Calculated properties

rhombohedral Pd$_5$Pt$_3$ in R-3m; DFT-HSE06; energy of formation -0.03 eV per atom
monoclinic Cu$_2$Na$_2$SnTe$_4$ in C2/m; DFT-PBEsol; energy of formation -0.38 eV per atom